An isolated sheet of BiTeI was studied in r²SCAN (remark: doubtful), where its IP equals 5.9 eV.
An isolated sheet of BiAsSe$_{2}$Te was studied in PBE, where its IP equals 5.6 eV.
An isolated sheet of Sb$_{2}$SeTe$_{2}$ was studied in PBEsol (remark: doubtful), where its IP equals 4.9 eV.
An isolated sheet of SnSb$_{2}$Te$_{4}$ (in-plane strain: +3%, biaxial) was studied in r²SCAN (remark: doubtful: the k-points may have missed a band edge, or a crossing of bands), where its IP equals 5.3 eV.
An isolated sheet of BN (in-plane strain: +3%, biaxial) was studied in PBEsol, where its IP equals 6.0 eV.
Within rev-vdW-DF2, an isolated sheet of Bi$_{3}$SbTe$_{6}$ (+0.5% uniaxial strain along the shortest lattice vector) (remark: doubtful) is found to have an IP of 5.4 eV.
Within LDA, an isolated sheet of ordered Sn$_{0.5}$Ge$_{0.5}$Te (remark: doubtful) is found to have an IP of 4.1 eV.
An isolated sheet of BiSbTe$_{3}$ was studied in HSE06, where its IP equals 5.6 eV.
Within PBE, a sheet of HfS2 is found to have an IP of 6.4 eV.
A sheet of TiSe2 (on the lattice of SnSe2) was studied in LDA, where its IP equals 5.7 eV.
Within PBEsol, an isolated sheet of WSSe (remark: doubtful) is found to have an IP of 5.1 eV.
A sheet of ZrS3 was studied in PBEsol, where its IP equals 5.9 eV.